Simulation summary

With r2SCAN shifted to the HSE06 gap, we obtain for Rb2TiF8 (C2/m) a n (λ = 589 nm, E at 14° to a) of 1.42, a RI at 589 nm (along b) of 1.44 and a refractive index (589 nm, 14° from c) of 1.50.

With r2SCAN shifted to the HSE06 gap, we obtain for BaCe(AsO$_4$)$_2$ (P$\bar{3}$, No. 147) a refractive index for 589 nm light polarised normal to the c axis of 1.82 and a real part of the refractive index for E ∥ c at 589 nm of 1.92.

Calculations on KNd(NH$_2$)$_4$ (C2/c, No. 15) with r2SCAN shifted to the HSE06 gap yield a n (λ = 589 nm, E at 49° to a) of 1.66, a refractive index (589 nm, 18° from c) of 1.70 and a RI at 589 nm (along b) of 1.71.

With r2SCAN shifted to the HSE06 gap, we obtain for SrMoON$_2$ (P2$_1$/c, No. 14) a n (λ = 589 nm, E at 18° to a) of 3.07, a refractive index (589 nm, 63° from c) of 3.16 and a RI at 589 nm (along b) of 3.19.

Calculations on LaMgAuP2 (P3m1) with r2SCAN shifted to the HSE06 gap yield a refractive index for 589 nm light polarised normal to the c axis of 4.58 and a real part of the refractive index for E ∥ c at 589 nm of 5.24.

With r2SCAN+rVV10 shifted to the HSE06 gap, we obtain for CuHPO$_3$·2H$_2$O (P2$_1$/c, No. 14) a n (λ = 589 nm, E at 42° to a) of 1.61, a RI at 589 nm (along b) of 1.63 and a refractive index (589 nm, 21° from c) of 1.68.

With r2SCAN shifted to the HSE06 gap, we obtain for Ba2ScO3F (I4mm) a refractive index for 589 nm light polarised normal to the c axis of 1.91 and a real part of the refractive index for E ∥ c at 589 nm of 1.92.

With r2SCAN+rVV10 shifted to the HSE06 gap, we obtain for C$_8$H$_{24}$AsGaSi$_2$ (P$\bar{1}$, No. 2) a 589 nm refractive index along an indicatrix axis inclined at 27° to b of 1.73, a refractive index n for 589 nm light polarised nearly normal to the b–c plane of 1.75 and a refractive index (589 nm, 38° from c) of 1.78.

Calculations on Mg4TeSe3 (R3m) with r2SCAN+rVV10 shifted to the HSE06 gap yield a refractive index for 589 nm light polarised normal to the c axis of 2.25 and a real part of the refractive index for E ∥ c at 589 nm of 2.26.

Calculations on C$_{18}$H$_{13}$Br (P$\bar{1}$, No. 2) with r2SCAN+rVV10 shifted to the HSE06 gap yield a refractive index n for 589 nm light polarised nearly normal to the b–c plane of 1.70, a refractive index (589 nm, 40° from c) of 1.96 and a 589 nm refractive index along an indicatrix axis inclined at 47° to b of 2.05.

With r2SCAN shifted to the HSE06 gap, we obtain for RbSrCuF$_6$ (Imma, No. 74) an index of refraction along a at a wavelength of 589 nm of 1.61, a RI at 589 nm (along b) of 1.58 and a real part of the refractive index for E ∥ c at 589 nm of 1.60.

With r2SCAN+rVV10 shifted to the HSE06 gap, we obtain for TlInGa2I4 (P2/m) a RI at 589 nm (along b) of 3.11, an index of refraction along a at a wavelength of 589 nm of 3.11 and a refractive index n for 589 nm light polarised normal to (001) of 3.13.

With r2SCAN shifted to the HSE06 gap, we obtain for ordered Cs$_{0.5}$Rb$_{0.5}$ClF$_4$ (I$\bar{4}$, No. 82) a refractive index for 589 nm light polarised normal to the c axis of 1.80 and a real part of the refractive index for E ∥ c at 589 nm of 1.40.

Calculations on Cs$_2$RbTlI$_4$ (P2/m, No. 10) with r2SCAN+rVV10 shifted to the HSE06 gap yield a refractive index (589 nm, 36° from c) of 1.89, a n (λ = 589 nm, E at 17° to a) of 1.90 and a RI at 589 nm (along b) of 1.90.

Calculations on Sr$_3$CeTh$_2$N$_6$ (C2/m, No. 12) with r2SCAN shifted to the HSE06 gap yield a refractive index n for 589 nm light polarised normal to (001) of 2.79, an index of refraction along a at a wavelength of 589 nm of 3.27 and a RI at 589 nm (along b) of 3.28.

Calculations on ordered Sr$_{0.75}$Ca$_{0.25}$Br$_{1.5}$Cl$_{0.5}$ (C2/m, No. 12) with r2SCAN+rVV10 shifted to the HSE06 gap yield a refractive index (589 nm, 19° from c) of 1.72, a n (λ = 589 nm, E at 16° to a) of 1.75 and a RI at 589 nm (along b) of 1.75.

Calculations on AgNpO$_4$ (P2$_1$/c, No. 14) with r2SCAN shifted to the HSE06 gap yield a n (λ = 589 nm, E at 32° to a) of 2.61, a RI at 589 nm (along b) of 2.64 and a refractive index (589 nm, 51° from c) of 3.52.

Calculations on KCrV$_2$O$_7$ (P2/c, No. 13) with r2SCAN+U shifted to the HSE06 gap yield a refractive index (589 nm, 47° from c) of 2.13, a n (λ = 589 nm, E at 36° to a) of 2.22 and a RI at 589 nm (along b) of 2.34.

With r2SCAN shifted to the HSE06 gap, we obtain for CaAcAlS4 (P21/m) a RI at 589 nm (along b) of 2.30, a n (λ = 589 nm, E at 4° to a) of 2.33 and a n(589 nm) nearly ⊥ ab of 2.39.

Calculations on stillwellite-type lead borophosphate with r2SCAN shifted to the HSE06 gap yield a refractive index for 589 nm light polarised normal to the c axis of 1.85 and a real part of the refractive index for E ∥ c at 589 nm of 1.88.

With r2SCAN+rVV10 shifted to the HSE06 gap, we obtain for GdAtBr2 (C2/m) a refractive index (589 nm, 35° from c) of 1.93, a n (λ = 589 nm, E at 49° to a) of 2.02 and a RI at 589 nm (along b) of 2.04.

With r2SCAN+rVV10 shifted to the HSE06 gap, we obtain for C$_{18}$H$_{22}$MgO$_{14}$ (P$\bar{1}$, No. 2) a n (λ = 589 nm, E at 50° to a) of 1.49, a 589 nm refractive index along an indicatrix axis inclined at 38° to b of 1.81 and a n (λ = 589 nm, E at 42° to a) of 1.96.

Calculations on Ca$_2$HfSe$_4$ (Pbam, No. 55) with r2SCAN+rVV10 shifted to the HSE06 gap yield an index of refraction along a at a wavelength of 589 nm of 2.82, a RI at 589 nm (along b) of 2.79 and a real part of the refractive index for E ∥ c at 589 nm of 3.18.

With r2SCAN+rVV10 shifted to the HSE06 gap, we obtain for K2AgAuCl6 (C2/m) a RI at 589 nm (along b) of 0.63, a n (λ = 589 nm, E at 4° to a) of 1.70 and a n(589 nm) nearly ⊥ ab of 2.11.